DFT results

| Compound | Space group | Case | Functional | Remark | top zone-centre optical mode [cm⁻¹] |
|---|---|---|---|---|---|
| Zr3Ni2Cu | Cmmm | - | SevenNet-l3i5 (machine-learned potential) | without LO-TO splitting | 195 |
| Hg2BiSbO6 | R-3 | - | PET-OMat-S (machine-learned potential) | without LO-TO splitting | 616 |
| gamma-TiAl | P4/mmm | +0.75% uniaxial strain along [110] | PBEsol | without LO-TO splitting | 312 |
| C4H9Cl2F3O3PSeSb | P21/c | - | r2SCAN+D3(BJ)-ATM | without LO-TO splitting | 3167 |
| C31H16Br2N9 | P-1 | - | rVV10 | without LO-TO splitting | 3181 |
| Ta4AuC2Sb | P-6m2 | - | PET-MAD-S 1.6 (machine-learned potential) | without LO-TO splitting | 602 |
| ZrCo2Ge3 | I4/mmm | - | PET-OMat-S (machine-learned potential) | without LO-TO splitting | 341 |
| Co2Ir3NiAl6 | Pm | - | PET-OMat-S (machine-learned potential) | without LO-TO splitting | 430 |